With B2GP-PLYP-D3(BJ)//ωB97X-D3(BJ), we obtain for the gas-phase dissociative ionization e⁻ + Se(NMe2)2 → Se(NMe2) + NMe2⁺ (rearranged) + 2 e⁻ (remark: not checked against measurements) a thermodynamic threshold energy at 0 K of 7.51 eV.